Computed values

wurtzite GaN:Ca (18.8% of cation sites) with compensating N vacancies (6.25% of N sites) (stress-free, one quasi-random Ga39Ca9N45 cell) was studied in r2SCAN+rVV10, where its unit-cell volume per cation site equals 24.56 Å^3, its lattice constant ratio (c/a) equals 1.610 and its mean wurtzite internal parameter u equals 0.3891.
Within r2SCAN+rVV10, antipolar orthorhombic (Pbca) ZrO2 doped with 12.5 cat.% Ce (clamped to the polar phase's (001) plane at +2% biaxial strain, in its own lowest orientation, one quasi-random Zr28Ce4O64 cell) is found to have a unit-cell volume per cation site of 35.31 Å^3 and a half the trace of the in-plane stress tensor (tensile positive) of 6.9 GPa.
Within r2SCAN+rVV10, In-La co-doped wurtzite AlN with 8.33% In and 8.33% La on the cation sites (stress-free, one quasi-random Al40In4La4N48 cell, lowest unconstrained path found for polarization reversal in 48 formula units) is found to have a transition-state cell volume normalized per cation site of 23.59 Å^3, a ratio of lattice constants c/a at the transition state of 1.643 and a calculated band gap Eg (at the transition state) of 2.7 eV.
Within r2SCAN+rVV10, Zn/Ti co-substituted GaN in the layered hexagonal phase, kept flat, with cation-site fractions of 8.33% and 8.33%, respectively (clamped to the wurtzite phase's (0001) plane at +2% biaxial strain, one quasi-random Ga40Zn4Ti4N48 cell) is found to have a unit-cell volume per cation site of 22.07 Å^3, a lattice constant ratio (c/a) of 1.472 and a half the trace of the in-plane stress tensor (tensile positive) of -8.2 GPa.
Within r2SCAN+rVV10, the polar Pca2₁ phase of HfO2 with 3.12 cat.% La and 3.12 cat.% P (stress-free, one quasi-random Hf30LaPO64 cell) is found to have a unit-cell volume per cation site of 33.59 Å^3 and a mean polar off-site displacement of the anion sublattice from fluorite of 0.256 Å.
nitrogen-doped polar orthorhombic HfO2 (space group Pca2_1), N on 3.12% of anion sites, compensating V_O on 1.56% of O sites ((111) film at 0% biaxial strain, Hf32O61N2 cell, uniform polarization reversal with the polar and spacer layers swapping roles) was studied in r2SCAN+rVV10 (remark: another path to the same state is lower), where its transition-state cell volume normalized per cation site equals 34.67 Å^3 and its calculated band gap Eg (at the transition state) equals 3.7 eV.
Within r2SCAN+rVV10, polar orthorhombic (Pca21) HfO2 with Y on 6.25% of the cation sites and compensating vacancies on 1.56% of the O sites ((111) film at +2% biaxial strain, one quasi-random Hf30Y2O63 cell, uniform polarization reversal with the polar and spacer layers swapping roles) (remark: another path to the same state is lower) is found to have a transition-state cell volume normalized per cation site of 35.60 Å^3 and a calculated band gap Eg (at the transition state) of 4.0 eV.
Within r2SCAN+rVV10, In:HfO2 in the non-polar Pbcn phase, with In on 6.25% of cation sites and compensating V_O on 1.56% of O sites (clamped to the polar phase's (001) plane at 0% biaxial strain, in its own lowest orientation, one quasi-random Hf30In2O63 cell) is found to have a unit-cell volume per cation site of 36.71 Å^3 and a half the trace of the in-plane stress tensor (tensile positive) of 4.3 GPa.
Within r2SCAN+rVV10, Ti-doped t-Hf0.5Zr0.5O2 (P42/nmc, 12.5% Ti on cation sites) (clamped to the polar phase's (111) plane at +2% biaxial strain, in its own lowest orientation, one quasi-random Hf14Zr14Ti4O64 cell) (remark: the tetragonal cell is distorted, and is tetragonal only on average) is found to have a unit-cell volume per cation site of 33.62 Å^3 and a half the trace of the in-plane stress tensor (tensile positive) of 0.9 GPa.